Simulation summary

formula	symmetry	case	method	remark	result
the gas-phase ion-pair formation e⁻ + FeF(CO)3 → Fe(CO)3⁺ + F⁻ + e⁻	-	-	PBE0-D3(BJ)//ωB97X-D3(BJ)	not checked against measurements; a ground state's spin is unsure	thermochemical threshold Eth(0 K) 8.17 eV
appearance of Cl⁺ from gaseous IrClBr3 under electron impact (co-products: IrBr3 + 2 e⁻)	-	-	ωB97M-V//ωB97X-D3(BJ)	not checked against measurements; a ground state's spin is unsure	thermochemical threshold Eth(0 K) 15.20 eV
fluorinated monoclinic HfO2(-111) surface (18.3 F/nm²)	-	Si atom (bonded to 3 C and Cl) of intact adsorbed SiMe3Cl, coverage 0.76 per nm²	r²SCAN ΔSCF on r²SCAN+rVV10 geometries	its lab check passed, but had no case like this; the surface is metastable, as it has a lower form; a bond of the surface opens	Si 2p3/2 XPS binding energy referred to the vacuum level of the surface before adsorption and calibrated to a single measured peak 108.08 eV
Si(100)-(2×1), with one F on each dimer atom	-	etch step (*Si)2(*SiF)SiF + HF(g) → (*Si)(*SiF)SiF2 + *SiH (HF breaking the Si-Si back bond; biaxially strained by +2%), 1.23 nm² cell	HSE06-D3(BJ)//r²SCAN+rVV10 with a ωB97M-V cluster correction	not checked against measurements	energy of adsorption before reaction (negative = favourable) -0.36 eV; ΔE (separated reactants → product) -0.88 eV
the gas-phase dissociation AsO2I → AsOI + O	-	-	PBE0-D3(BJ)//ωB97X-D3(BJ)	not checked against measurements	BDE at 0 K 2.92 eV
the gas-phase ligand exchange MoO2Cl2 + AlH3 → MoH(O)2Cl + AlH2Cl	-	-	ωB97X-D3(BJ)	-	ΔSTS (298 K, 1 bar, singlet, step 2 of 2, vs. separated reactants) -150.1 J/(mol K); ZPE correction to the TS enthalpy relative to the isolated reactants (singlet surface, step 2 of 2) 10.6 kJ mol⁻¹
polar orthorhombic (Pca21) HfO2 with Ce on 6.25% of the cation sites	-	(111) film at +1% biaxial strain, one quasi-random Hf30Ce2O64 cell, single domain, axis 1 the long one and 3 along the polarization as counted from fluorite	PBEsol	not checked against measurements	elastic stiffness constant C44 85 GPa; elastic stiffness constant C55 79 GPa; elastic stiffness constant C66 118 GPa
gas-phase reaction LaI3 + H2O → LaI2(OH) + HI	-	-	CCSD(T)//PBE0-D3(BJ)	not checked against measurements; the saddle lies below the separated products; the reactants first form a complex; the barrier from the reactants' complex may be much higher	one-step activation enthalpy at 298 K relative to the separated reactants -9.3 kJ mol⁻¹
SiH2I adsorbed on Mo/Si-terminated tetragonal MoSi2(110)	-	-	RPBE//rev-vdW-DF2	the same calculation in rev-vdW-DF2 missed its lab check; some starts fell apart, so it may be short-lived	formation energy relative to SiH4(g), HI(g) and H2(g) -1.53 eV
Be-doped rock-salt MgO (8 Be replacing Mg in 16 formula units)	-	one quasi-random cell, stress-free, space group P1, pseudocubic axes a ≤ b ≤ c	PBEsol	the same calculation in r2SCAN+rVV10 missed its lab check; the rock-salt cell is probably only metastable	soft-mode frequency along the a axis 91 cm-1; frequency of the b-polarised soft phonon 91 cm-1; c-axis soft-mode frequency 107 cm-1; ratio of the soft-mode dielectric strength to the ionic permittivity along a 0.09; proportion of the ionic dielectric response along b arising from the soft phonon 0.42; soft-mode fraction of the ionic dielectric tensor component ε_ion,cc 0.15
transition state of the gas-phase silylation Mo(N(CH3)2)4 + SiH4 → Mo(N(CH3)2)3(SiH3) + HN(CH3)2	-	singlet path	ωB97X-V	-	d(H–N) of the forming bond 1.34 Å; Mayer bond order of the developing hydrogen–nitrogen bond 0.30
Al3Pd2	P-3m1, no. 164	aluminum interstitial	RPBE + defect scattering theory	not checked against measurements	Δρ0,avg/c in the dilute limit 4.73 μΩ cm per at.%
gas-phase reaction GaMe2(NMe2) → GaHMe2 + MeN=CH2	-	-	PBE0-D3(BJ)	not checked against measurements	enthalpy of activation, ΔH‡, at T = 298 K for one step 161.5 kJ mol⁻¹; one-step activation entropy at 298 K and 1 bar -1 J/(mol K)
elementary step CHCCHCHCHC* → CHCCH* + CHCHC* on Si-terminated IrSi(011) (b < a < c setting)	-	-	RPBE//rev-vdW-DF2	-	activation barrier relative to the adsorbed reactant 1.55 eV
P21/c Hf0.5Zr0.5O2 with 12.5% of the cations replaced by Nd, charge-balanced by O vacancies at 3.12% site concentration	-	stress-free, one quasi-random Hf14Zr14Nd4O62 cell	r²SCAN+rVV10	-	average transverse effective charge Z*T of Nd 4.12 e; average transverse effective charge Z*T of Hf 5.13 e; average transverse effective charge Z*T of Zr 5.19 e; average transverse effective charge Z*T of O -2.60 e
amorphous InGaZnO4	-	Zn atom (bonded to 4 O; 3.88 Å from the defect) (the lower in shift of 2 such) at an O vacancy holding one H (charge -1; as H on metal; the missing O was bonded to 1 In and 3 Ga; nearest metals Ga at 2.0 Å, Ga at 2.2 Å, Ga at 2.5 Å, In at 2.5 Å and In at 2.9 Å)	r2SCAN	not checked against measurements; a learned potential made the glass; metals trap two of the electrons, and in HSE06 such forms are almost never as stable as charge +1; without the cell's charged background, about 0.2 eV higher per unit of positive charge; with the core hole its sign may differ	initial-state chemical shift of the Zn 1s binding energy from its mean in the defect-free film -0.03 eV; initial-state Zn 1s core-level binding energy shift relative to the same atom in the defect-free structure -0.22 eV
Ta(110) with its terrace covered by 0.8 F per nm²	-	etch step *TaOF2 + *F → TaOF3(g) (the Ta is an adatom, and takes F from the terrace), 1.23 nm² cell	RPBE//r²SCAN+rVV10	not checked against measurements; its electronic state is in doubt	E_rxn to the isolated products 1.90 eV; energy change of the surface reaction up to the adsorbed products, without desorption 0.32 eV; reaction energy of the product desorption step 1.58 eV
NH2/NH-terminated amorphous Si3N4 (4.3 NH2/nm², 4.3 NH/nm²)	-	reaction N-H* + BuCCH → N-(BuCCH·H)* (BuCCH = 1-hexyne), 1.16 nm² cell	rev-vdW-DF2//r²SCAN+rVV10	r2SCAN+rVV10 missed its lab check on barriers; its edge-sharing tetrahedra may be unusually reactive; one patch of a glass that a learned potential made; the slab has a lower form	ETS − EIS, with the adsorbed state as initial state (IS) 1.66 eV; transition-state energy referenced to the reactants at infinite separation 0.96 eV
OH-terminated amorphous SiO2 (4.1 OH nm⁻²)	-	Br atom (bonded to Hf; accepting an H bond from O; one of 4 alike) of intact adsorbed HfBr4, coverage 0.69 per nm²	r²SCAN on r²SCAN+rVV10 geometries	one small patch, and a learned potential made the glass; the surface is metastable, as it has a lower form	ground-state partial charge on Br from Bader analysis -0.62 e; q_Bader(Br) with the core hole (hole charge included) 0.08 e; Bader electrons gained by the adsorbate upon core-hole creation (overestimates the charge transfer) 0.11; peak-to-peak variation of the initial-state bromine 3d5/2 shift among like atoms 0.11 eV
Si dangling bond (backed by three Si) near the interface of SiO2 on Si(001) under 1.5% biaxial tension	-	0.9 Å into the Si from interface 2	TASK	one site in one model; one charge is only metastable; the same calculation in HSE06 failed its lab check	(+1/0) charge transition level above the Si VBM -0.50 eV
Ir	Fm-3m, no. 225	Pd_Ir at the unstable stacking fault along the 1/6[11-2] slip path on (111)	r2SCAN	-	palladium Bader net charge at the nearest site to the fault plane 0.04 e; nearest-neighbour distance of Pd at the site closest to the fault plane 2.701 Å; net atomic charge of Pd from Bader analysis, far from the fault 0.05 e; distance between Pd and its closest neighboring atom, far from the fault 2.738 Å; relaxation volume Ω_rel in the bulk-like region distant from the fault 0.5 Å³
gaseous CuCl(CNMe)⁺	-	doublet, cation of: chloro(methyl isocyanide)copper	ωB97X-D3(BJ)	-	d(Cu–Cl) 2.057 Å; Cu–C interatomic distance (central atom to ligand) 1.935 Å; angle C-Cu-Cl 158 deg
Si0.5Ge0.5(100)-(2×1), with one H on each dimer atom	-	surface Ge atom (bonded to H, 2 Ge and Si; level with the surface's top heavy atom)	r²SCAN ΔSCF on r²SCAN+rVV10 geometries	one random arrangement of the alloy; a 3p hole stands in for the 3d one	Ge 3d5/2 core ionization energy (vacuum-level reference, calibrated using one measured peak) 33.85 eV; XPS chemical shift of Ge 3d5/2 from the substrate component 0.22 eV; Ge 3d5/2 CLS in the initial-state approximation, relative to the substrate peak 0.03 eV; Ge 3d5/2 final-state shift vs. the substrate line 0.19 eV
the gas-phase dissociative electron attachment e⁻ + n-C5H12 → CH3CH2CH2CH2CH2⁻ + H	-	parent molecule: pentane	PBE0-D3(BJ)//ωB97X-D3(BJ)	not checked against measurements	thermochemical threshold Eth(0 K) 4.32 eV